{"compound": "H_i in a-In-W-O (In:W = 5:1)", "system": "structure 6, 165 atoms per cell", "method": "HSE06 (relaxed in HSE06)", "remark": "a learned potential made the glass; not checked against measurements; the RPA puts such levels lower in energy", "(+1/-1) transition level below the conduction band minimum (most stable site for each charge state, hydride only for charge -1) [eV]": -0.69, "CTL (+1/-1) depth from the CBM, most stable site at each charge [eV]": -0.32}